Crystal  Case  Functional  Remark  ¹⁷O QCC (C_Q) [MHz]  η (EFG)
amorphous In-Ga-Zn-O (In:Ga:Zn = 2:1:3)  O atom (bonded to 2 In and 2 Zn; 3.17 Å from the defect) at an O vacancy holding two H (charge 0; as two H on metals; the missing O was bonded to 3 In and 1 Zn; nearest metals In at 2.0 Å, In at 2.1 Å, Zn at 2.5 Å, In at 2.6 Å and Zn at 3.2 Å)  DFT-r2SCAN  such values missed their lab check; a learned potential made the glass  -3.30  0.63